Computed values

At the PBEsol level, Mn2TlS2 (space group I4/mmm) shows a min. optical phonon freq. at Γ (imag. as negative) of 47.86 cm^-1.